* interstitial B at the coincidence interface of tetragonal MoSi2(110) with Ti(0001), one solute atom per 0.71 nm², matched at 4:9 surface cells, rotated by 0.1°, Ti strained by 2.8% and 2.5%: RPBE (remark: the same calculation in r2SCAN missed its lab check; an idealized interface, with no sites tried inside the Ti; a lower, rearranged form isn't counted; the conductor would break within itself first) Rice-Wang embrittlement energy per solute atom, signed negative for embrittlers and positive for cohesion enhancers, solute ending up on the Ti fracture surface -0.23 eV
* B4 AlN with 2.08% As occupancy of the anion site, Al48N47As cell relaxed to zero stress, spatially uniform P reversal passing through the layered hexagonal configuration: LDA (remark: the same calculation in r2SCAN+rVV10 missed its lab check; real films switch at far lower fields) Ec,int from the path's maximum slope, forward direction 28.6 MV/cm, Ec,int from the path's maximum slope, backward direction 28.6 MV/cm
* C2H5 adsorbate on Ir(111) with a preadsorbed Me-amd density of 2.5 nm⁻², 1.61 nm² cell, Me-amd: N,N'-dimethylacetamidinate: r2SCAN+rVV10//rev-vdW-DF2 (remark: the same calculation in rev-vdW-DF2 missed its lab check on clean surfaces; the clean surface's cell may differ in width) shift in adsorption energy vs. the clean surface (positive if weaker) 0.05 eV
* otherwise H-terminated Si(001)-2×1, band of the Ge-Si stretch of SiH3 bonded to Ge (one mode per cell) at the reacting site after the step SiH3Cl(g) → SiH3* + Cl* (at the two atoms of one dimer (bare Ge and bare Ge)), cell area 2.4 nm²: rev-vdW-DF2 (remark: the product may have lower forms) mean bond length ⟨r⟩ of the stretching bonds 2.395 angstrom
* amorphous indium-gallium oxide (1:5 In:Ga), O atom (bonded to 1 In and 2 Ga at 1.87 to 2.09 Å), melt-quench model no. 5, without defects: r2SCAN with semicore states (remark: such values missed their lab check; a learned potential made the glass) ¹⁷O NMR quadrupolar coupling parameter C_Q 4.67 MHz
* a-SiOₓ (x = 1.75, Si40O70 model), one N2 molecule, at one cell's bottleneck, in a ring of 7 Si and 6 O atoms, centred 2.38 Å from the nearest atom of the undisturbed glass, closest contact N to O 2.63 Å: transition-state theory on r2SCAN+rVV10 (remark: not checked against measurements; the glass is a bond-switching model; uncertain by an order of magnitude or more; a real film may be far more permeable) log10 P at 25 °C for that cell (dilute-gas permeability P in mol/(m·s·Pa)) -23.7, log10 P at 200 °C for that cell (dilute-gas permeability P in mol/(m·s·Pa)) -20.5, log10 P at 400 °C for that cell (dilute-gas permeability P in mol/(m·s·Pa)) -18.8, log10 P at 900 °C for that cell (dilute-gas permeability P in mol/(m·s·Pa)) -17.0
* a Si vacancy near the interface of Al2O3 on Si(001), 3.0 Å into the Si from interface 2, the lower (001) face of Si against Al2O3, at a site bonded to 4 Si: HSE (remark: one site in one model) total spin magnetic moment (q = -4) 0.00 μB, d_min(Si–Si) across the vacancy, q = -4 2.95 angstrom, largest Hirshfeld-projected spin on any one atom, an Si atom, charge state -4 0.09 μB
* GeSe2 in non-crystalline form, reaction Ge-Se + NH3 → Ge-NH2 + H-Se of one molecule with one Ge-Se bond, transition state for attack on a representative 2.38 Å Ge–Se bond, attacked Ge coordinated by 4 Se, leaving Se by 2 Ge at 80° to that bond: r2SCAN+rVV10 (remark: a learned potential made the glass; a higher saddle may lie on the way) imag. freq. (rest of host fixed) 194 cm-1, Ge–Se distance (attacked atom to leaving atom) 3.67 angstrom, r(Ge_attacked–N_molecule) 1.84 angstrom, distance between the N of the molecule and the transferred H 2.26 angstrom, interatomic distance between the departing Se and the migrating H 1.48 angstrom